DFT results

- LaGa2Cu3O6 [C2/m, no. 12]: r²SCANh (remark: doubtful: it includes the strain energy of another functional's geometry) mixing energy relative to LaCuO2 and GaCuO2 in the R-3m structure 100.6 meV per atom